DFT results

Q: What does r2SCAN on r2SCAN+rVV10 geometries give for an O atom (bonded to H and C, and to Hf of the surface; donating an H bond to O) of intact adsorbed MeOH on clean a-HfO2 slab (surface coverage 0.84 nm⁻²) (remark: one small patch, and a learned potential made the glass; at best metastable, as a reacted form is lower)?
A: The O Bader charge (ground state) is -1.28 e, the Bader charge on O in the core-hole state, including the charge of the hole is -0.79 e and the Bader electrons gained by the adsorbate upon core-hole creation (overestimates the charge transfer) is 0.22.

Task: estimate the r2SCAN on r2SCAN+rVV10 geometries result for a surface O atom (bonded to H and Si, and to Ni of the adsorbate; donating an H bond to O; 0.3 Å below the adsorbate-free surface's top heavy atom) beside the adsorbed product of the step O-Ni(C5H5)* + HCOOH → O-Ni(O2CH)* + CpH (earlier: NiCp2 binds at O-H and loses Cp as CpH) on α-cristobalite SiO2(101) with 4.9 single silanols per nm² (coverage 0.61 per nm²) (remark: the product may have lower forms).
Answer: O Bader charge (ground state) -1.45 e and Bader charge on O in the core-hole state, including the charge of the hole -0.90 e

Task: estimate the r2SCAN result for the Si-Al pair (Si_La–Al_La) in hexagonal lanthanum(III) oxide (No. 164) (charge state -1).
Answer: q_Bader(O) for one atom 1.5 Å from the defect center -1.53 e, partial charge q from Bader analysis of one O atom 2.5 Å away from the defect center, the lower in signed value of 2 types there -1.55 e, Bader charge of one O atom 2.5 Å from the defect center (higher value of the 2 types at that distance) -1.36 e, q_Bader(O) for one atom 2.9 Å from the defect center -1.52 e, q_Bader(O) for one atom 3.3 Å from the defect center -1.49 e and q_Bader(O) for one atom 3.4 Å from the defect center -1.56 e

Q: What does r2SCAN give for the La-C pair (La_Al–C_O) in corundum (aluminium oxide) (charge state 0)?
A: The q_Bader(O) for one atom 2.8 Å from the defect center is -1.41 e, the q_Bader(O) for one atom 2.9 Å from the defect center is -1.59 e, the partial charge q from Bader analysis of one O atom 3.0 Å away from the defect center, the lower in signed value of 2 types there is -1.67 e, the Bader charge of one O atom 3.0 Å from the defect center (higher value of the 2 types at that distance) is -1.59 e, the q_Bader(O) for one atom 3.1 Å from the defect center is -1.67 e and the q_Bader(O) for one atom 3.3 Å from the defect center is -1.68 e.

Task: estimate the r2SCAN on r2SCAN+rVV10 geometries result for an O atom (bonded to 2 Ta of the surface) of adsorbed atomic O on bare cubic TaN(100), distorted (coverage 0.65 per nm²) (remark: the thin slab distorts; the surface is metastable, as it has a lower form; a lower magnetic state wasn't used; a bond of the surface opens).
Answer: O Bader charge (ground state) -1.16 e, Bader charge on O in the core-hole state, including the charge of the hole -0.74 e and Bader electrons gained by the adsorbate upon core-hole creation (overestimates the charge transfer) 0.59

Q: What does r2SCAN on r2SCAN+rVV10 geometries give for a surface O atom (bonded to H and Ge, and to Mo of the adsorbate; donating an H bond to O; 0.1 Å below the adsorbate-free surface's top heavy atom) beside intact adsorbed MoO2Cl2 on Ge(100)-(2×1) with every dimer capped by one OH and one H, the OH groups aligned on one side of the row (surface coverage 0.78 nm⁻²)?
A: The O Bader charge (ground state) is -1.25 e and the Bader charge on O in the core-hole state, including the charge of the hole is -0.86 e.

Task: estimate the r2SCAN result for the Y-La pair (Y_Zr–La_Hf) in ordered Hf0.5Zr0.5O2 (No. 7) (polar orthorhombic phase, alternating Hf/Zr (001) layers, charge state 0).
Answer: q_Bader(O) for one atom 1.3 Å from the defect center -1.33 e, q_Bader(O) for one atom 1.6 Å from the defect center -1.35 e, q_Bader(O) for one atom 2.5 Å from the defect center -1.30 e, q_Bader(O) for one atom 2.8 Å from the defect center -1.35 e, q_Bader(O) for one atom 2.9 Å from the defect center -1.34 e and q_Bader(O) for one atom 3.0 Å from the defect center -1.36 e

Q: What does r2SCAN on r2SCAN+rVV10 geometries give for an O atom (bonded to C, and to Pd of the surface; accepting an H bond from O) of intact adsorbed acetylacetone (enol) on bare Pd(111) (coverage 0.95 per nm²)?
A: The O Bader charge (ground state) is -1.12 e, the Bader charge on O in the core-hole state, including the charge of the hole is -0.74 e and the Bader electrons gained by the adsorbate upon core-hole creation (overestimates the charge transfer) is 0.71.

Q: What does r2SCAN on r2SCAN+rVV10 geometries give for a surface O atom (bonded to H and Zn; accepting an H bond from O; 0.2 Å above the adsorbate-free surface's top heavy atom) beside the adsorbed product of the step O-H* + SnBr4 → O-SnBr3* + HBr on hydroxylated w-ZnO(0001) with a bridging OH coverage of 5.6 nm⁻² (surface coverage 0.92 nm⁻²) (remark: the slab has an unscreened polarization field; the product may have lower forms)?
A: The O Bader charge (ground state) is -1.29 e and the Bader charge on O in the core-hole state, including the charge of the hole is -0.81 e.

Task: estimate the r2SCAN result for an O atom (bonded to 4 Al at 1.83 to 2.09 Å; 4.0 Å from the defect's centre; 3.8 Å into the amorphous Al2O3 from the electrode's outer plane) at an O vacancy (3.8 Å into the amorphous Al2O3 from the electrode's outer plane) in a stack of amorphous Al2O3 film with W(110) top and bottom electrodes and 6.2 × 10¹⁴ cm⁻² of extra oxygen (remark: one small model of the interface; the stack has a lower, rebuilt form; includes a wider rearrangement of the stack; a lower structure may be missing).
Answer: O Bader charge (ground state) -1.73 e and screening charge (electrons gained) on the core-hole atom in bands within roughly 1 eV of E_F 0.01

Q: What does r2SCAN on r2SCAN+rVV10 geometries give for a surface O atom (bonded to H and Zr; accepting an H bond from S; 0.4 Å above the adsorbate-free surface's top heavy atom) beside intact adsorbed BuSH on hydroxylated monoclinic ZrO2(-111) surface (4.5 bridging OH/nm²) (surface coverage 0.75 nm⁻²) (remark: at best metastable, as a reacted form is lower; a bond of the surface opens)?
A: The O Bader charge (ground state) is -1.28 e and the Bader charge on O in the core-hole state, including the charge of the hole is -0.80 e.

Task: estimate the r2SCAN on r2SCAN+rVV10 geometries result for an O atom (in CO; bonded to C) of reacted CO (inserted into a surface Si-Si bond) on Si(111)-2×2 with adatoms plus rest atoms, clean (surface coverage 0.65 nm⁻²) (remark: the real surface's full reconstruction is left out; other products may be lower; less sure, as electrons probably drifted into a level that the hole pulls down).
Answer: Bader charge on O in the core-hole state, including the charge of the hole -0.70 e and Bader electrons gained by the adsorbate upon core-hole creation (overestimates the charge transfer) 0.85

Task: estimate the r2SCAN on r2SCAN+rVV10 geometries result for a surface O atom (bonded to In and Zn, and to B of the adsorbate; 0.5 Å below the adsorbate-free surface's top heavy atom) beside the adsorbed product of the step O-H* + O-BCl2* → (O)2BCl* + HCl (earlier: BCl3 binds at O-H and loses Cl as HCl) on amorphous InGaZnO4 with a surface OH density of 6.9 nm⁻² (surface coverage 0.86 nm⁻²) (remark: one small patch, and a learned potential made the glass; the surface is metastable, as it has a lower form; the product may have lower forms).
Answer: O Bader charge (ground state) -1.47 e and Bader charge on O in the core-hole state, including the charge of the hole -0.88 e

Q: What does r2SCAN give for P substituting for Si in zircon-type hafnium orthosilicate (charge state -1)?
A: The q_Bader(O) for one atom 4.6 Å from the defect center is -1.49 e and the q_Bader(O) for one atom 6.0 Å from the defect center is -1.50 e.

Task: estimate the r2SCAN result for migration of the O interstitial in nickel disilicide (No. 225) (at the top of the highest barrier on the 3D diffusion pathway, 3 Si and 1 Ni neighboring O).
Answer: q_Bader(O) -1.64 e and O Bader volume 10.5 Å^3

Q: What does r2SCAN on r2SCAN+rVV10 geometries give for an O atom (in O2; bonded to O, and to Si of the surface; accepting an H bond from N) of reacted O3 (split into H2NO (with NH2 from the slab, with no bond to the surface) and O2 (on Si)) on (10-10)-oriented β-Si3N4 with surface concentrations of 4.5 × 10¹⁴ NH2/cm² and 4.5 × 10¹⁴ NH/cm² (surface coverage 0.76 nm⁻²) (remark: other products may be lower)?
A: The O Bader charge (ground state) is -0.80 e.

Q: What does r2SCAN on r2SCAN+rVV10 geometries give for an O atom (in CO; bonded to C) of the adsorbed product of the step W(CO)6 → W(CO)5* + CO* on bare Pt(111) surface (surface coverage 0.94 nm⁻²) (remark: the program warned about the relaxation's electronic state; the product may have lower forms)?
A: The O Bader charge (ground state) is -1.06 e, the Bader charge on O in the core-hole state, including the charge of the hole is -0.70 e and the Bader electrons gained by the adsorbate upon core-hole creation (overestimates the charge transfer) is 0.90.

Q: What does r2SCAN give for Al on Sc's site next to Zr on Sc's site in cubic Sc2O3 (Ia-3) (charge -1, on the Sc site with 6 O at 2.12 Å and the Sc site with 6 O at 2.08 to 2.16 Å)?
A: The q_Bader(O) for one atom 3.2 Å from the defect center is -1.39 e, the q_Bader(Sc) for one atom 3.2 Å from the defect center is 1.91 e, the average partial charge from Bader analysis of 2 oxygen atoms 3.3 Å away from the defect center is -1.46 e, the q_Bader(O) for one atom 3.7 Å from the defect center is -1.39 e, the q_Bader(Sc) for one atom 3.9 Å from the defect center is 1.99 e and the average partial charge from Bader analysis of 2 scandium atoms 4.2 Å away from the defect center is 2.06 e.

Q: What does r2SCAN on r2SCAN+rVV10 geometries give for a surface O atom (bonded to 2 Ta, and to Ti of the adsorbate; 2.6 Å below the adsorbate-free surface's top heavy atom) beside the adsorbed product of the step O-H* + Ti(OiPr)4 → O-Ti(OiPr)3* + iPrOH on amorphous Ta2O5 with a surface OH density of 4.7 nm⁻² (surface coverage 0.79 nm⁻²) (remark: one small patch, and a learned potential made the glass; the surface is metastable, as it has a lower form; the product may have lower forms)?
A: The O Bader charge (ground state) is -1.18 e and the Bader charge on O in the core-hole state, including the charge of the hole is -0.73 e.

Q: What does r2SCAN on r2SCAN+rVV10 geometries give for an O atom (in C6O5W; bonded to C; O-C 1.15 Å; one of 2 alike) of reacted W(CO)6 (split into C6O5W (on Si and Ti) and O (on Si and Ti)) on clean C54-TiSi2(001) slab (surface coverage 0.64 nm⁻²) (remark: the thin slab distorts; the surface is metastable, as it has a lower form; other products may be lower; a charge-transfer final state, so the main line may lie higher)?
A: The Bader charge on O in the core-hole state, including the charge of the hole is -0.72 e and the Bader electrons gained by the adsorbate upon core-hole creation (overestimates the charge transfer) is 0.71.

Q: What does r2SCAN give for the Si-F pair (Si_Ge–F_O) in alpha-quartz germanium oxide (No. 152) (charge +1, atom: O with 1 Si at 1.62 Å and 1 Ge at 1.74 Å, 1.6 Å from the defect)?
A: The net Bader charge on O in the ground state is -1.46 e and the Bader charge difference Δq of O (defective minus pristine crystal) is -0.20 e.